Computed values

We ran vdW-DF-C09 on Nb4C2SeSTe2 in Cm (+1.5% biaxial strain in the (100) plane, other dimensions held) and found that its DOS within ~0.2 eV of EF is 0.196 states/eV per atom.

We ran DFT (PBEsol) on Sc2SeSn in R-3m and found that its DOS within ~0.2 eV of EF is 0.705 states/eV per atom, its Fermi velocity averaged over the Fermi surface is 3.175 10⁵ m/s, its G_VRH is 18.72 GPa, its Young's modulus (Voigt–Reuss–Hill average) is 52.01 GPa, its elastic stiffness coefficient c11 is 94.10 GPa and its elastic stiffness coefficient c12 is 58.15 GPa.

We ran HSE06 hybrid DFT on AuIn4Pd in P4/mmm and found that its DOS within ~0.2 eV of EF is 0.296 states/eV per atom, its G_VRH is 33.28 GPa, its Young's modulus (Voigt–Reuss–Hill average) is 87.40 GPa, its elastic stiffness coefficient c11 is 124.2 GPa, its elastic stiffness coefficient c12 is 53.13 GPa and its elastic stiffness coefficient c13 is 58.64 GPa.

We ran LDA (VWN) on HfIr5Al4 in P4/mmm and found that its DOS within ~0.2 eV of EF is 0.234 states/eV per atom.

When Ir3SnV2 in P4/mmm is calculated with DFT (PBEsol), the DOS within ~0.2 eV of EF is 0.892 states/eV per atom.

When HfMgPtZn in F-43m ((001) biaxial strain, ε = +0.75%) is calculated with DFT-LDA, the DOS within ~0.2 eV of EF is 0.428 states/eV per atom, the Fermi velocity averaged over the Fermi surface is 4.204 10⁵ m/s, the E(ε) − E(0) is 0.842 meV/atom and the mean biaxial stress (tension positive) is 1.165 GPa.

When AuNb2Pt in Cmmm is calculated with r2SCAN meta-GGA, the DOS within ~0.2 eV of EF is 0.580 states/eV per atom, the Fermi velocity averaged over the Fermi surface is 5.365 10⁵ m/s, the orientationally averaged unscreened plasma frequency is 5.971 eV and the ⟨ρλ⟩ (orientational average) is 9.536 10⁻¹⁶ Ω m².

When AuPd2Sn in I-4m2 (in the AuAg2Sn lattice) is calculated with DFT-LDA, the DOS within ~0.2 eV of EF is 0.548 states/eV per atom and the Fermi velocity averaged over the Fermi surface is 6.743 10⁵ m/s.